Computed values

* Al6AsP2Sb3 (P3m1, No. 156), in the unit cell of Ga6P2AsSb3: DFT-HSE06 calculated minimum direct energy gap 1.100 eV